Calculated properties

orthorhombic CrRu2 in Pnma, (100) face, 10.3 Å film by r2SCAN+rVV10 → N(E) within ~0.2 eV of EF 0.983 states/eV per atom
MgAgSn in I4/mmm by HSE06 (remark: doubtful) → N(E) within ~0.2 eV of EF 0.284 states/eV per atom
tetragonal Ba2NbO4 in I4/mmm by PBEsol → N(E) within ~0.2 eV of EF 0.380 states/eV per atom
Zr2Ti2BiSb in I4mm, (100) surface, 7.9 Å film by PBEsol → N(E) within ~0.2 eV of EF 1.262 states/eV per atom
Ru3RhPt2 in P3m1, (11-20) surface, 8.1 Å film by HSE06 → N(E) within ~0.2 eV of EF 0.947 states/eV per atom
Fe in R-3m, (0001) surface, 13.5 Å film by BEEF-vdW → N(E) within ~0.2 eV of EF 1.568 states/eV per atom
CoCu4, film, in (0001) orientation,, about 10 Å thick ({111} on the underlying cubic axes), with Ru for the outermost Cu by PBEsol → N(E) within ~0.2 eV of EF 1.214 states/eV per atom, spin polarization P close to the Fermi level -12.36 %, highest spin moment of any atom 1.645 μB
tetragonal IrRhGe4 in I41/amd, (010) face, 8.3 Å film by PBEsol → N(E) within ~0.2 eV of EF 0.544 states/eV per atom
tetragonal YNi2Cu4 in I4/mmm, (101) face, 7.6 Å film by r2SCAN → N(E) within ~0.2 eV of EF 0.618 states/eV per atom
Ta3W2Mo in Cmmm, (010) surface, 20.3 Å film by PBEsol → N(E) within ~0.2 eV of EF 0.750 states/eV per atom
Pt5Al in C2/m, (100) surface, 5.7 Å film by HISS → N(E) within ~0.2 eV of EF 0.430 states/eV per atom
hexagonal Sc3Zr in P-6m2, (11-20) face, 4.9 Å film by r2SCAN → N(E) within ~0.2 eV of EF 1.372 states/eV per atom
tetragonal LaNi4Ge2 in I4/mcm, (101) face, 13.1 Å film by PBEsol → N(E) within ~0.2 eV of EF 0.694 states/eV per atom
tetragonal La5As4Bi in I4/mmm, (110) face, 9.3 Å film by PBEsol → N(E) within ~0.2 eV of EF 0.066 states/eV per atom
Cu2P, film, in (111) orientation,, about 12 Å thick, with Pd for the outermost Cu by r2SCAN → N(E) within ~0.2 eV of EF 0.501 states/eV per atom
Ag4Cu, film, in (001) orientation,, about 11 Å thick ({103} on the underlying tetragonal axes), with Au for the outermost Ag by BEEF-vdW → N(E) within ~0.2 eV of EF 0.275 states/eV per atom
PtNi3 in R-3m by LDA → N(E) within ~0.2 eV of EF 1.665 states/eV per atom, average vF 2.609 10⁵ m/s, spin polarization P close to the Fermi level -76.02 %, highest spin moment of any atom 0.680 μB
monoclinic La6Co2N in C2/m, (010) face, 5.7 Å film by r2SCAN → N(E) within ~0.2 eV of EF 0.975 states/eV per atom
hexagonal TiAuAl in P63/mmc, (11-20) face, 8.8 Å film by r2SCAN+D3(BJ)+SOC → N(E) within ~0.2 eV of EF 1.000 states/eV per atom
PrCu2Ge2 in I4/mmm by PBEsol+SOC → N(E) within ~0.2 eV of EF 1.938 states/eV per atom, highest spin moment of any atom 1.865 μB, maximum on-site orbital magnetic moment (absolute value) 1.636 μB [measured: ordered moment = 2.53 μB (for Pr)]
Li2CaGe in Fm-3m, (110) surface, 13.9 Å film by WC → N(E) within ~0.2 eV of EF 0.107 states/eV per atom
monoclinic BaAg3Sb2 in C2/m, (110) face, 13.2 Å film by HISS → N(E) within ~0.2 eV of EF 0.100 states/eV per atom
Zr2ZnAl, film, in (010) orientation,, about 8 Å thick (on the ordered crystal's own axes), with Ga for the outermost Al by optPBE-vdW → N(E) within ~0.2 eV of EF 1.298 states/eV per atom
rhombohedral SrNiCu2 in R-3m, (10-10) face, 4.7 Å film by r2SCAN+rVV10 → N(E) within ~0.2 eV of EF 0.491 states/eV per atom
orthorhombic HfZrGe2 in Pmc21, (010) face, 10.7 Å film by r2SCAN+D3(BJ) → N(E) within ~0.2 eV of EF 0.664 states/eV per atom
orthorhombic TaNb2Mo3 in Amm2, (110) face, 7.8 Å film by HSE12s → N(E) within ~0.2 eV of EF 0.699 states/eV per atom
monoclinic Mg5YAg6 in P2/m, (001) face, 21.3 Å film by OFR2 → N(E) within ~0.2 eV of EF 0.391 states/eV per atom
monoclinic Nb2Mo2CN3 in P2/m by r2SCAN → N(E) within ~0.2 eV of EF 0.256 states/eV per atom
hexagonal Y3AuAl3Ge2 in P-62m by r2SCAN+SOC → N(E) within ~0.2 eV of EF 0.463 states/eV per atom
HfTaC2 in P4/nmm, (001) surface, 9.0 Å film by r2SCAN → N(E) within ~0.2 eV of EF 0.259 states/eV per atom
Sc3Pd2In3 in P-62m, (10-10) surface, 6.4 Å film by r2SCAN+rVV10+SOC → N(E) within ~0.2 eV of EF 0.822 states/eV per atom
Fe2Zr2CSi2 in C2/m, (100) surface, 4.0 Å film by r2SCAN → N(E) within ~0.2 eV of EF 0.770 states/eV per atom